Calculated properties

Q: What does rev-vdW-DF2 give for an ordered monolayer of the amine C6H7N (R-NH2 → RNH2*, R = phenyl) on bare Pt(111) (5 molecules per nm², 2 per cell) (remark: this kind of calculation missed its lab check; such changes were mostly too negative; not every molecule is bonded to the surface)?
A: The coating-induced work function change is -2.11 eV.

Q: What does LAK on r2SCAN geometries give for an In atom (bonded to 5 O; to 6 O without the defect; 3.45 Å from the defect) at an O vacancy with one H 6.8 Å away (charge +1; as H on metal; the missing O was bonded to 2 In, 1 Ga and 1 Zn; the metals nearest to the vacant site are Zn at 1.9 Å, In at 1.9 Å, Ga at 2.3 Å, In at 2.5 Å and In at 3.4 Å) in amorphous In-Ga-Zn-O (In:Ga:Zn = 3:2:1) (remark: such values missed their lab check, which had only other elements; a learned potential made the glass; includes a lasting rearrangement of the glass)?
A: The ¹¹⁵In quadrupolar coupling constant C_Q is 132 MHz.

Q: What does GGA-PBEsol give for the O-decorated Σ17 [001](530) symmetric tilt GB of bcc-W (1.14 solute atoms per nm²) (remark: the same calculation in r2SCAN missed its lab check)?
A: The energy change on moving the solute from its most stable bulk W site to the most stable segregation site (negative if bound) is -2.82 eV.

Q: What does RPBE//r2SCAN+rVV10 give for the reaction MgCp2 → Mg(C5H5)* + C5H5* (dissociative adsorption) on bare monoclinic HfO2(-111) (1.31 nm² cell) (remark: r2SCAN+rVV10 missed its lab check on barriers; a lower path may exist)?
A: The E(TS) − E(adsorbed reactants) is 0.47 eV, the transition-state energy relative to the separated reactants is 0.81 eV, the reverse activation barrier Ea,r is 0.74 eV and the overall energy barrier (largest rise from any state to a subsequent one) is 0.81 eV.

Task: estimate the B3LYP-D4/C-PCM with no outer waters result for the monoanion [WO2(H2PO4)2(OH)(H2O)]⁻ in water solution (distorted octahedral, singlet, ligand bound by 2 phosphoryl O, protonated at phosphoryl O ×4; ligand, in any protonation state: phosphate).
Answer: largest harmonic vibrational wave number ν̃ 3792 1/cm

Task: estimate the r2SCAN+rVV10 result for the ligand transfer O* + TiF4 → O-TiF3* + F*, which hands F to a top Al atom (originally bonded to 3 O) on bare amorphous Al2O3 (1.11 nm² cell) (remark: one patch of a glass that a learned potential made).
Answer: zero-point energy contribution to the activation energy from the adsorbed state -0.02 eV, change in zero-point energy from the separated reactants to the transition state 0.03 eV and ΔZPE_ads (before reaction) 0.05 eV

Q: What does LAK with a full core hole on r2SCAN geometries give for an O atom (neighbours Ga at 1.91 Å (which has 5 O), Ga at 1.93 Å (5 O), Ga at 1.94 Å (5 O)) in indium gallium oxide (amorphous, 1 In per 5 Ga) (defect-free, quenched sample 8, 1 eV broadening, energy scale calibrated to ZnO's measured peak) (remark: such values missed their lab check; a learned potential made the glass)?
A: The oxygen K-edge XAS onset (0.25 Mb cross-section threshold) is 532.11 eV, the O K-edge XAS centroid (528–548 eV) is 539.35 eV, the photon energy of the 1st of 5 absorption maxima at the oxygen K edge is 533.9 eV, the energy position of oxygen K-edge XANES peak 2 of 5 is 537.2 eV, the photon energy at the 3rd of 5 O K-edge absorption maxima is 541.2 eV and the photon energy of the 4th of 5 absorption maxima at the oxygen K edge is 545.1 eV.

Q: What does r2SCAN-D4/SMD//B3LYP-D4 give for the aqueous scission of the scandium–oxygen bond in ScCl2(H2O)-OSc(OH)2(H2O) (a molecular model for Sc2O3) by HF in the presence of H3O⁺ (3 further explicit waters, etchant at 1 mol/L, its parts already together, a path on which the metal first binds the new group) (remark: this method missed its lab check; the metal has fewer neighbors than in many solids, so may react far more easily than its film; the metal may hold too few waters; ωB97M-V's barriers on metals are below measured ones; forms with a further bridge, which can be much lower, were left out)?
A: The Gibbs free energy of activation ΔG‡ at 25 °C for the greatest climb from the reactants or any previously reached minimum is 41.8 kJ mol⁻¹ and the log10 of the Eyring rate constant per bond (s⁻¹) at 25 °C and 1 M preassociated etchant is 5.5.

Q: What does r2SCAN meta-GGA give for the Ca_Zr–Si_Zr center in baddeleyite (zirconia) (charge -2) (remark: such values missed their lab check, which had only other elements)?
A: The Zr 3d initial-state CLS (binding-energy scale, perfect-crystal reference) of one atom at a distance of 3.8 Å from the defect centre is -0.75 eV.

Task: estimate the rev-vdW-DF2 result for F elimination from adsorbed SiClF to adsorbed SiCl on Si-terminated ZrSi2(021) (lattice axes c < a < b).
Answer: dTS(F-Si), breaking bond 2.20 angstrom, absolute value of the transition-state imaginary frequency, frozen slab 147 1/cm, total net Bader charge of the adsorbed species in the TS geometry -0.70 e and zero-point energy correction to the forward activation energy -0.03 eV

Task: estimate the r2SCAN on r2SCAN+rVV10 geometries result for a Zr atom (in Cl3Zr; bonded to 3 Cl, and to 2 O of the surface) of the adsorbed product of the step O-H* + ZrCl4 → O-ZrCl3* + HCl on Ge(100)-(2×1):H,OH with one of each on every dimer and all OH along the same edge of the row (coverage 0.78 per nm²) (remark: the product may have lower forms).
Answer: ground-state Bader charge of Zr 2.45 e

Task: estimate the RPBE//rev-vdW-DF2 result for the dissociation of adsorbed CH2NH into adsorbed CH2 and NH on the Al-terminated Ni2Al3(10-11) surface (remark: not checked against measurements).
Answer: reaction energy for separately adsorbed reactants and products -0.79 eV

Task: estimate the GGA-PBEsol result for the substitutionally S-doped Σ5 (210)[001] symmetric tilt GB in fcc Cu (one S atom per 0.14 nm² of boundary, pulled along its normal at 0 K with the lateral lattice held, 30-site bicrystal 3.6 Å across at its narrowest with boundaries 12 Å apart) (remark: not checked against measurements; less sure, as a step didn't converge; the boundary with S gave way in part first, so it may depend much on the loading steps).
Answer: gain in theoretical tensile strength over the clean boundary (negative if weakened) -41.9 %

Q: What does r2SCAN with semicore states give for a Zn atom (bonded to 4 O at 1.96 to 2.04 Å) in gallium zinc oxide (amorphous, 1 Ga per 5 Zn) (defect-free, quenched sample 7) (remark: such values missed their lab check; a learned potential made the glass)?
A: The nuclear quadrupole coupling constant C_Q of ⁶⁷Zn is 17.3 MHz.

Task: estimate the PW6B95-D3(BJ)//ωB97X-D3(BJ) result for the gas-phase protolysis SiH2I2 + CH3SH → SiH2ISCH3 + HI.
Answer: reaction enthalpy ΔHr (298 K) 14.8 kJ mol⁻¹

Q: What does r2SCAN-D4//ωB97X-D3(BJ) give for the reaction of RuCl4 with SiH2Cl2 to form Ru(SiHCl2)Cl3 and HCl in the gas phase (remark: not checked against measurements; a ground state's spin is unsure; part of the path wasn't followed, so the barrier may be higher)?
A: The activation enthalpy at 298 K relative to the separated reactants on the singlet surface is 63.0 kJ mol⁻¹.

Q: What does DD-PBE0 on HSE06 geometries give for Mg on Ga's site next to Zn on Ga's site in β-Ga2O3 [C2/m] (charge -1, spin 1/2, on the Ga site with 4 O at a mean 1.84 Å and the Ga site with 6 O at a mean 2.00 Å, about C1 symmetry, nucleus: Ga with 4 O at 1.83 to 1.86 Å, 3.3 Å from the atom with the most spin)?
A: The nuclear quadrupole coupling constant (NQCC) of gallium-69 is -18.4 MHz and the site spin magnetisation (Voronoi-cell integration) is -0.002 electrons.

Task: estimate the rev-vdW-DF2 result for CHCHCCCHCHCC(ads) on Rh(100).
Answer: q_ads (Bader) -0.97 e, adsorption-induced work function change at a coverage of one adsorbate per 1.16 nm² -0.70 eV and ω_max of the adsorbate (harmonic) 3078 1/cm

Task: estimate the rev-vdW-DF2 result for Al(N(CH3)2)F2 adsorbed on Al-terminated NiAl(100) (remark: this method missed its lab check on binding energies).
Answer: adsorption Gibbs free energy ΔG_ads(T, p) at T = 200 °C and p = 10 Pa, harmonic approximation -1.66 eV, adsorption Gibbs free energy ΔG_ads(T, p) at T = 300 °C and p = 10 Pa, harmonic approximation -1.37 eV and adsorption Gibbs free energy ΔG_ads(T, p) at T = 400 °C and p = 10 Pa, harmonic approximation -1.09 eV

Task: estimate the r2SCAN+rVV10//rev-vdW-DF2 result for the reaction Co(iPr-dad)2* → Co(iPr-dad)* + iPr-dad* on Si-terminated CoSi2(111) precovered with 6.1 H per nm² (1.49 nm² cell, iPr-dad: 1,4-diisopropyl-1,4-diazabutadiene) (remark: the same calculation in rev-vdW-DF2 missed its lab check on clean surfaces' barriers; a structure isn't fully relaxed).
Answer: activation energy (Ea) relative to the adsorbed reactant state 1.32 eV and coverage-induced shift of the transition-state energy from its clean-surface value, both relative to the gas phase 0.99 eV

Task: estimate the r2SCAN on r2SCAN+rVV10 geometries result for a surface Si atom (bonded to 3 N, and to Si of the adsorbate; 0.2 Å below the adsorbate-free surface's top heavy atom) beside reacted Si2H6 (split into SiH2 (on N and Si), H (on Si) and SiH3 (on N and Si)) on bare β-Si3N4(0001) (coverage 0.67 per nm²) (remark: the surface is metastable, as it has a lower form; other products may be lower).
Answer: ground-state Bader charge of Si 2.14 e and Q_Bader of Si (final state, incl. core-hole charge) 1.79 e

Q: What does TASK on r2SCAN geometries give for InGaZnO4:I (R3m, 2.78% substitution on the O site, [I] = 1.4×10²¹ cm⁻³) (crystal with Ga and Zn in separate layers, periodic array of neutral dopants, site beside 1 Ga and 3 Zn, at the undoped r2SCAN lattice, no spin-orbit coupling) (remark: not checked against measurements)?
A: The Fermi level position above the conduction band edge of the undoped host in the rigid-band approximation (RBA) at the same electron count is 1.249 eV and the DOS at the Fermi level in the rigid-band approximation (undoped host, same electron density) is 2.1e+21 per eV per cm³.

Q: What does r2SCAN meta-GGA give for a Zn atom (bonded to 4 O; 2.54 Å from the defect) at an O vacancy holding two H (charge +2; as one H on metal and a hydroxyl; the missing O was bonded to 2 In and 1 Ga; nearest metals Ga at 1.8 Å, In at 2.3 Å, In at 2.4 Å, Zn at 3.4 Å and Zn at 3.7 Å) in amorphous In-Ga-Zn-O (In:Ga:Zn = 5:1:6) (remark: not checked against measurements; a learned potential made the glass; without the cell's charged background, about 0.2 eV higher per unit of positive charge; with the core hole its sign may differ)?
A: The Zn 1s binding energy shift in the initial-state approximation, relative to the Zn mean in the pristine film is 0.04 eV and the initial-state contribution to the Zn 1s binding energy shift, referenced to the same atom with no defect present is -0.08 eV.

Task: estimate the RPBE//rev-vdW-DF2 result for atomic oxygen adsorbed on molybdenum (321) with oxygen preadsorbed at 7.8 atoms/nm² (1.67 nm² cell) (remark: the same calculation in rev-vdW-DF2 missed its lab check on clean surfaces; the layer rearranges into a higher form than its reference, and a lower one may exist).
Answer: E_f (vs. H2O(g), H2(g)) -0.98 eV